| crystal | symmetry | case | method | remark | result |
|---|---|---|---|---|---|
| ordered Mg<sub>0.75</sub>Cd<sub>0.25</sub>Te | No. 115 | Sb<sub>Te</sub> (next to 2 Cd and 2 Mg), 1/16 substitution | AM05 | - | calculated gap between filled and empty levels 0.000 eV |
| M-type gadolinium tantalate | - | Ti<sub>Gd</sub>, 1/4 substitution | HSE06 | - | calculated gap between filled and empty levels 2.732 eV; net spin moment of the cell 22 μB; largest spin moment on one atom 6.842 μB |
| Gd2Sn2O7 | Fd-3m | C substituting for O (next to 4 Gd), 1 in 28 | HSE06 | - | calculated gap between filled and empty levels 0.000 eV; net spin moment of the cell 58 μB; largest spin moment on one atom 6.888 μB |
| Si8C7Ge | F-43m | B substituting for C (site 2 of 2), 1 in 28 | r2SCAN | - | calculated gap between filled and empty levels 0.000 eV |
| ZrVO4F | C2/m | neutral Zr-on-V antisite, 28-atom cell | HSE06 | - | calculated gap between filled and empty levels 2.256 eV; net spin moment of the cell 1 μB; largest spin moment on one atom 0.438 μB |
| Al1 La3 Mg1 S7 | No. 173 | As<sub>S</sub> (site 3 of 3), 1/14 substitution | HSE12 | - | calculated gap between filled and empty levels 1.529 eV; net spin moment of the cell 1 μB; largest spin moment on one atom 0.395 μB |
| orthorhombic cadmium diphosphide | - | Tl<sub>Cd</sub>, 1/8 substitution | PBEsol | - | calculated gap between filled and empty levels 0.000 eV |
| In4Ga3As4Sb3 | Cm | neutral As interstitial, 42-atom cell | HSE06 | - | calculated gap between filled and empty levels 0.000 eV |
| Cd5 Hg3 Se4 Te4 | No. 6 | Zn<sub>Hg</sub> (site 1 of 3), 1/6 substitution | LDA | - | calculated gap between filled and empty levels 0.025 eV |
| Cu2 S1 Se3 Si1 Zn1 | No. 1 | neutral Cu<sub>Se</sub> (site 2 of 2), 40-atom supercell | PBEsol | - | calculated gap between filled and empty levels 0.000 eV |
| ordered SnSe<sub>0.25</sub>Te<sub>0.75</sub> | No. 65 | neutral Se<sub>Te</sub> (site 2 of 2), 32-atom supercell | r2SCAN | - | calculated gap between filled and empty levels 0.000 eV |
| wurtzite cadmium sulfide | No. 186 | W<sub>Cd</sub>, 1/18 substitution | HSE06 | - | calculated gap between filled and empty levels 0.000 eV |
| RbNaIrF6 | P312 | - | PBE0 | - | calculated gap between filled and empty levels 2.949 eV; largest spin moment on one atom 0.642 μB |
| Ag1 La1 O1 | No. 129 | Mn<sub>Ag</sub>, 1/8 substitution | optB86b-vdW+U+SOC | doubtful: the moment doesn't fit the electron count, so bands are partly filled on this k-mesh | calculated gap between filled and empty levels 0.000 eV |
| Ruddlesden–Popper Sr3Ti2O7 | I4/mmm | Lu substituting for Sr (12-fold site), 1 in 6 | B1WC | - | calculated gap between filled and empty levels 0.000 eV |
| Hf4 O1 | No. 148 | neutral V<sub>O</sub> (site 2 of 2), 30-atom supercell | r2SCAN | - | calculated gap between filled and empty levels 0.000 eV |
| β-Al2TiO5 | Cmcm | Mo substituting for Ti, 1 in 6 | DD-r²SCANH | - | calculated gap between filled and empty levels 3.671 eV; net spin moment of the cell 2 μB |
| Ga4AlP2Sb3 | R3m | Cd substituting for Ga (site 3 of 4), 1 in 16 | PBEsol+D3(BJ) | - | calculated gap between filled and empty levels 0.000 eV |
| Be5 S8 Te2 Zn5 | No. 8 | Cu<sub>Zn</sub> (site 3 of 5), 1/10 substitution | RS-DDH | - | calculated gap between filled and empty levels 0.000 eV |
| As1 Ga6 N4 P1 | No. 156 | neutral V<sub>Ga</sub> (site 1 of 6), 36-atom supercell | HSE06 | doubtful: the moment doesn't fit the electron count, so bands are partly filled on this k-mesh | calculated gap between filled and empty levels 0.000 eV; net spin moment of the cell 2 μB; largest spin moment on one atom 0.382 μB |
| Ga3 In2 P2 Sb3 | No. 8 | - | LDA | - | calculated gap between filled and empty levels 0.059 eV |
| Cu2 Hf1 Se2 Te1 | No. 2 | As<sub>Se</sub> (next to 3 Cu and 1 Hf), 1/8 substitution | LDA | - | calculated gap between filled and empty levels 0.000 eV |
| B1 indium nitride | - | Hg<sub>In</sub>, 1/16 substitution | r2SCAN | - | calculated gap between filled and empty levels 0.000 eV |
| 4H-silicon carbide | No. 186 | Ni<sub>Si</sub> (site 1 of 2), 6.25% Ni-doped | r²SCAN50 | - | calculated gap between filled and empty levels 0.000 eV |
| Sn1 Te5 Tl2 | No. 69 | Bi<sub>Te</sub> (site 2 of 4), 1/20 substitution | vdW-DF3-opt2 | - | calculated gap between filled and empty levels 0.000 eV |
| BaNiO3 | P63mc | Rh substituting for Ni, 1 in 6 | HSE06 | - | calculated gap between filled and empty levels 1.931 eV; net spin moment of the cell 1 μB; largest spin moment on one atom 0.647 μB |
| zinc-blende mercury selenide | No. 216 | In<sub>Hg</sub>, 1/16 substitution | PBEsol | - | calculated gap between filled and empty levels 0.000 eV |
| Ga6 In1 Sb7 | No. 1 | neutral V<sub>Sb</sub> (site 1 of 7), 28-atom supercell | rev-vdW-DF2 | - | calculated gap between filled and empty levels 0.000 eV |
| LiGeSe2 | P-1 | Al substituting for Ge (site 3 of 3), 1 in 6 | HSE06 | - | calculated gap between filled and empty levels 0.000 eV |
| Ge2 S1 Se2 Sn1 | No. 156 | neutral Se<sub>Sn</sub> (next to 3 S and 3 Se), 36-atom supercell | PBEsol | - | calculated gap between filled and empty levels 0.000 eV; calculated widest gap near the Fermi level 0.293 eV |
| chalcopyrite ZnGeP2 | I-42d | Co substituting for Ge, 1 in 8 | HSE06 | - | calculated gap between filled and empty levels 0.000 eV; net spin moment of the cell 1 μB; largest spin moment on one atom 1.666 μB |
| Al1 C2 K1 O6 | No. 148 | N<sub>O</sub>, 16.7% N-doped | LDA | - | calculated gap between filled and empty levels 0.988 eV |